formula	space group	case	method	remark	result	measured
LiP3O8	C2/m	on the lattice of LiAs3O8	SCAN	-	computed Eg (direct) 3.284 eV	-
CdHg3S4	R3m	-2.4% uniaxial strain along [11-20]	SevenNet-l3i5+D3(BJ) (machine-learned potential)	-	atomic volume 26 A^3/atom	-
Ta4VPd	Amm2, orthorhombic	+3% uniaxial strain along [100]	SOGGA	-	average DOS within approximately ±0.2 eV of the Fermi level 0.959 states/eV per atom; E_strain 6.677 meV atom⁻¹; σ (uniaxial, tension positive) 4.300 GPa	-
VS (vanadium monosulfide)	Fm-3m, cubic	-	HSE06	not the ground state	net magnetization 1.5 Bohr magnetons per atom	-
In4GaN4Sb	R3m, rhombohedral	-	TASK	-	average DOS within approximately ±0.2 eV of the Fermi level 0.113 states/eV per atom	-
Al4CO4 (aluminum tetraoxycarbide)	Cmc2_1, orthorhombic	-0.5% uniaxial strain along [100]	r²SCANh	-	absorption edge at α = 10 μm⁻¹ 5.972 eV; reflectance R at λ = 589 nm 7.618 %; real part of the complex refractive index at 589 nm 1.762; imaginary part of the refractive index at 589 nm 0.000; real part of the complex refractive index at 193 nm 2.162; imaginary part of the refractive index at 193 nm 0.181	unstrained Al4CO4 (orthorhombic): refractive index = 2.01 (at 589 nm, greatest principal value)
BaCaCu2As2	P-3m1, trigonal	-	r²SCAN	-	atomic volume 22 A^3/atom	-
CoAl2SeO8	Cmmm, orthorhombic	-	LAK	doubtful: it includes the strain energy of another functional's geometry	E_f -1.9 eV per atom	-
Ta2W3Pb	Cmmm, orthorhombic	-	BEEF-vdW	-	average DOS within approximately ±0.2 eV of the Fermi level 0.636 states/eV per atom	-
Ni5In3	Cmmm, orthorhombic	+1.6% biaxial strain in the (010) plane, other dimensions held	HSEsol	doubtful: the k-mesh, or the interpolation on it, may be too coarse	average DOS within approximately ±0.2 eV of the Fermi level 0.416 states/eV per atom	-
Cr3WTi2C6	C2/m, monoclinic	-1.5% uniaxial strain along [010]	PBEsol	-	average DOS within approximately ±0.4 eV of the Fermi level 0.636 states/eV per atom; spin polarization near the Fermi level 26.55 %; largest atomic spin magnetic moment 0.943 Bohr magnetons; E_strain 3.056 meV atom⁻¹; σ (uniaxial, tension positive) -7.091 GPa	-
Ni2Mo3O8	P63mc	+1% uniaxial strain along [0001]	PBEsol	doubtful: a label or description may not fit the structure that was computed	atomic volume 11 A^3/atom	-